Calculated properties

formula, case, method, remark, result
single arsenic atom substituted into the aluminum lattice 4.7 Å beneath the (111) face, -, RPBE on rescaled rev-vdW-DF2 geometries, the same calculation in rev-vdW-DF2 missed its lab check on pure metals, substitution energy E_sub with AsH₃ gas minus 3/2 H₂ as the As reservoir and solid Al as the Al reservoir 0.16 eV
Ru substituting for one Al atom in the outermost atomic layer of Al-terminated Al₃Ta(110), -, r2SCAN+rVV10 on rescaled rev-vdW-DF2 geometries, the same calculation in rev-vdW-DF2 missed its lab check on pure metals, "E_sub (Ru replacing Al, solid Ru and Al as references) 1.14 eV; segregation energy E_seg with respect to the same type of site at a depth of 5.3 Å (negative if this site is favoured) 0.25 eV"
Sb in place of one Rh atom 1.8 Å below the Rh(100) surface, -, r2SCAN+rVV10 on rescaled rev-vdW-DF2 geometries, the same calculation in rev-vdW-DF2 missed its lab check on pure metals, substitution energy E_sub with SbH₃ gas minus 3/2 H₂ as the Sb reservoir and solid Rh as the Rh reservoir -1.96 eV; segregation energy E_seg with respect to the same type of site at a depth of 3.7 Å (negative if this site is favoured) -0.18 eV
single substitutional Al impurity in the surface plane of Ru(0001), -, r2SCAN+rVV10 on rescaled rev-vdW-DF2 geometries, the same calculation in rev-vdW-DF2 missed its lab check on pure metals, "E_sub (Al replacing Ru, solid Al and Ru as references) -1.82 eV; segregation energy E_seg with respect to the same type of site at a depth of 4.2 Å (negative if this site is favoured) -1.18 eV"
Si-terminated tetragonal WSi₂(112) surface with one Si atom at 0.5 Å depth replaced by H, "H sits at the side of the vacancy, whose formation is included", RPBE on rescaled rev-vdW-DF2 geometries, "the same calculation in rev-vdW-DF2 missed its lab check on pure metals; a whole plane shifted sideways, so it may depend on the slab's size", "substitution energy (H taken from gaseous ½ H2, Si returned to solid Si) 0.77 eV; segregation energy E_seg with respect to the same type of site at a depth of 4.4 Å (negative if this site is favoured) -1.49 eV"
In in place of one Al atom in the top plane of the Al/Sc-terminated Al3Sc(111) surface, -, RPBE on rescaled rev-vdW-DF2 geometries, the same calculation in rev-vdW-DF2 missed its lab check on pure metals, substitution energy E_sub with InH₃ gas minus 3/2 H₂ as the In reservoir and solid Al as the Al reservoir -1.90 eV; segregation energy E_seg with respect to the same type of site at a depth of 4.9 Å (negative if this site is favoured) -0.68 eV
substitutional F at the Ti site 1.3 Å below the Al-terminated γ-TiAl(110) surface, "indices of the four-atom cell, F relaxes off the site", RPBE on rescaled rev-vdW-DF2 geometries, "the same calculation in rev-vdW-DF2 missed its lab check on pure metals; metastable, as a structure with a displaced host atom lies lower", F_Ti defect formation energy with chemical potentials fixed by gas-phase HF minus ½ H₂ for F and the elemental solid for Ti 0.49 eV; segregation energy E_seg with respect to the same type of site at a depth of 4.2 Å (negative if this site is favoured) -1.36 eV
Mo in place of one Si atom in the top plane of the Si-terminated C49-TiSi2(021) surface, axes a < c < b, BEEF-vdW on rescaled rev-vdW-DF2 geometries, "the same calculation in rev-vdW-DF2 missed its lab check on pure metals; the real surface would probably be partly covered by its own adatoms; metastable, as the impurity lies lower away from the site", "E_sub (Mo replacing Si, solid Mo and Si as references) 1.83 eV; segregation energy E_seg with respect to the same type of site at a depth of 5.4 Å (negative if this site is favoured) 0.37 eV"
Ga substituting for one Ti atom at a depth of 4.0 Å in Al-terminated Al₃Ti(110), -, r2SCAN+rVV10 on rescaled rev-vdW-DF2 geometries, the same calculation in rev-vdW-DF2 missed its lab check on pure metals, substitution energy E_sub with GaH₃ gas minus 3/2 H₂ as the Ga reservoir and solid Ti as the Ti reservoir 0.51 eV
one N-for-Al substitution 2.9 Å deep in NiAl(100) with Al termination, N relaxes off the site, r2SCAN+rVV10 on rescaled rev-vdW-DF2 geometries, "the same calculation in rev-vdW-DF2 missed its lab check on pure metals; the clean slab may be magnetic; run without spin, though it may be magnetic; a host atom moved far off its site; metastable, as a structure with a displaced host atom lies lower", substitution energy E_sub with NH₃ gas minus 3/2 H₂ as the N reservoir and solid Al as the Al reservoir 3.49 eV
Mg in place of one Ir atom 4.6 Å below the stepped Ir(211) surface, -, RPBE on rescaled rev-vdW-DF2 geometries, the same calculation in rev-vdW-DF2 missed its lab check on pure metals, "E_sub (Mg replacing Ir, solid Mg and Ir as references) -0.49 eV"
substitutional Zn at the Ir site 2.3 Å below the Al/Ir-terminated IrAl(110) surface, -, rev-vdW-DF2, this method missed its lab check on pure metals, "E_sub (Zn replacing Ir, solid Zn and Ir as references) 1.39 eV; segregation energy E_seg with respect to the same type of site at a depth of 4.4 Å (negative if this site is favoured) -0.59 eV"
single bromine atom substituted into the titanium lattice 2.2 Å beneath the (0001) face, -, r2SCAN+rVV10 on rescaled rev-vdW-DF2 geometries, "the same calculation in rev-vdW-DF2 missed its lab check on pure metals; magnetic, but relaxed without spin", Br_Ti defect formation energy with chemical potentials fixed by gas-phase HBr minus ½ H₂ for Br and the elemental solid for Ti 1.10 eV; segregation energy E_seg with respect to the same type of site at a depth of 4.5 Å (negative if this site is favoured) 0.11 eV
Al-terminated θ-CuAl₂(001) with one Cu atom 3.5 Å below the surface replaced by Ge, -, BEEF-vdW on rescaled rev-vdW-DF2 geometries, the same calculation in rev-vdW-DF2 missed its lab check on pure metals, "E_sub (Ge replacing Cu, solid Ge and Cu as references) 1.26 eV"
Ni-terminated δ-Ni₂Si(100) with Ag substituted for one Si atom 3.5 Å below the surface, axes b < a < c, BEEF-vdW on rescaled rev-vdW-DF2 geometries, the same calculation in rev-vdW-DF2 missed its lab check on pure metals; the clean slab may be magnetic, "E_sub (Ag replacing Si, solid Ag and Si as references) 2.79 eV"
Al substituting for one Nb atom at a depth of 3.3 Å in Si-terminated NbSi₂(101̄2), -, BEEF-vdW on rescaled rev-vdW-DF2 geometries, the same calculation in rev-vdW-DF2 missed its lab check on pure metals, "E_sub (Al replacing Nb, solid Al and Nb as references) 2.65 eV; segregation energy E_seg with respect to the same type of site at a depth of 4.1 Å (negative if this site is favoured) -0.44 eV"